trigonal Cd₂Mg₄S₅Se (P3m1, trigonal) (under +4.5% shear between [11-20] and [0001]) was studied in DFT-HSE06, where its effective mass of electrons equals 0.26 mₑ.

Within DFT-PBEsol, orthorhombic ordered Mg₀.₂₅Cd₀.₂₅Zn₀.₂₅Hg₀.₂₅Te (Pmm2, orthorhombic) (uniaxially strained by -1% along [010]) is found to have an effective mass of electrons of 0.07 mₑ.

Within DFT-r2SCAN, monoclinic calcium selenite (CaSeO₃) (P2₁/c, monoclinic) (+0.75% (010) biaxial strain) is found to have an effective mass of electrons of 1.33 mₑ.

Within DFT-HSE06, SrCF (C2/m) (-4.5% biaxial strain in the (001) plane) is found to have an effective mass of electrons of 0.84 mₑ.

orthorhombic CdSnO₂ (Pmm2, orthorhombic) (8 GPa) was studied in r2SCAN+rVV10, where its effective mass of electrons equals 0.28 mₑ.

MgZn5Se6 (P-62m) was studied in DFT-r2SCAN, where its effective mass of electrons equals 0.15 mₑ.

Within DFT-PBEsol, orthorhombic Ba₂SrTi₃O₉ (Amm2, orthorhombic) (-3% (010) biaxial strain) is found to have an effective mass of electrons of 0.79 mₑ.

orthorhombic stannous bromide (SnBr₂) (Pnma, orthorhombic) (uniaxially strained by +3% along [001]) was studied in rSCAN, where its effective mass of electrons equals 0.85 mₑ.

Within r2SCAN+rVV10, orthorhombic AgNaTa₂O₆ (Amm2, orthorhombic) is found to have an effective mass of electrons of 0.42 mₑ.

Experiment gives unstrained CdTe (F-43m) an electron mass of 0.11 m_e (298 K). Within MVS, tetragonal cadmium(II) telluride (CdTe) (P4₂/mnm, tetragonal) (under +1.12% shear between [001] and [110]) is found to have an effective mass of electrons of 0.18 mₑ.

rhombohedral tricalcium dibismuthide (Ca₃Bi₂) (R-3c, rhombohedral) (at the lattice parameters of Sr₃Bi₂) was studied in DFT-PBEsol, where its effective mass of electrons equals 0.09 mₑ.

Within PBEsol+D3, rhombohedral LiClF₆ (R-3, rhombohedral) (remark: doubtful: it relaxed to a cell whose proportions differ from the given one's by over 8%) is found to have an effective mass of electrons of 3.41 mₑ.

Within DFT-r2SCAN, rhombohedral magnesium metagermanate (MgGeO₃) (R3, rhombohedral) (-2.4% (0001) biaxial strain) is found to have an effective mass of electrons of 0.35 mₑ.

RbInBiH (P3m1) was studied in DFT-HSE06, where its effective mass of electrons equals 0.04 mₑ.

Within GLLB-SC, trigonal Zr₂TiS₆ (P-31c, trigonal) is found to have an effective mass of electrons of 0.76 mₑ.

monoclinic tritin tetraoxide (Sn₃O₄) (P2₁/c, monoclinic) (uniaxially strained by -1.5% along [001]) was studied in r2SCAN+rVV10, where its effective mass of electrons equals 0.51 mₑ.

Within rev-vdW-DF2, rhombohedral gallium monosulfide (GaS) (R-3m, rhombohedral) is found to have an effective mass of electrons of 0.18 mₑ.

Within rev-vdW-DF2, Sn3Zr2SSe9 (P3m1) (remark: doubtful: the gap is so narrow that the bands may be inverted) is found to have an effective mass of electrons of 0.42 mₑ.

Within DFT-PBEsol, cubic Cs₂SeI₆ (Fm-3m, cubic) is found to have an effective mass of electrons of 0.20 mₑ.

monoclinic CuAgSbO₃ (Pc, monoclinic) (10 GPa) was studied in r2SCAN+D3(BJ), where its effective mass of electrons equals 1.42 mₑ.

tetragonal La₂YAlO₆ (I4/m, tetragonal) was studied in DFT-r2SCAN, where its effective mass of electrons equals 0.77 mₑ.

monoclinic YLuH₂O₂S₂ (Pm, monoclinic) was studied in DFT-HSE06, where its effective mass of electrons equals 1.26 mₑ.

In experiments on unstrained CdSnP2 (I-42d), the electron mass is 0.035 m_e (density-of-states). chalcopyrite cadmium tin diphosphide (under +3.6% shear between [110] and [001]) was studied in DFT (LDA) (remark: doubtful: the gap is so narrow that the bands may be inverted), where its effective mass of electrons equals 0.03 mₑ.

trigonal ordered PbCdS₀.₅Se₁.₅ (P3m1, trigonal) was studied in mTASK, where its effective mass of electrons equals 0.46 mₑ.

Within DFT-r2SCAN, trigonal PbGeTeO₆ (P312, trigonal) is found to have an effective mass of electrons of 0.42 mₑ.

Sb6TeO12 (R-3) was studied in DFT-PBEsol (remark: doubtful), where its effective mass of electrons equals 1.87 mₑ.

C10ZnMn2O10 (P-1) was studied in TASK (remark: doubtful), where its effective mass of electrons equals 3.05 mₑ.

orthorhombic Sn₃WN₆ (Cmc2₁, orthorhombic) was studied in DFT-PBEsol, where its effective mass of electrons equals 0.29 mₑ.

Within HSE06+D3, Mg2CdCl6 (C2/m) is found to have an effective mass of electrons of 0.49 mₑ.

Within rev-vdW-DF2, H3Te2 (P1) is found to have an effective mass of electrons of 0.45 mₑ.

trigonal SrSiNbVO₈ (P3, trigonal) was studied in DFT-HSE06, where its effective mass of electrons equals 3.95 mₑ.

tetragonal Cd₂GeSe₄ (I-42m, tetragonal) was studied in vdW-DF-cx, where its effective mass of electrons equals 0.15 mₑ.